r²SCAN predicts that Ag substituting for Cu at the (112)[1-10] symmetric tilt grain boundary in θ-CuAl2 (1.21 solute atoms per nm²) (remark: may include another fault beside the boundary; a lower structure may exist) has a minimum Ag–Al separation of 2.51 angstrom, a minimum Ag–Cu separation of 2.61 angstrom and an increase in normal expansion over the pure, solute-free grain boundary of 0.06 angstrom.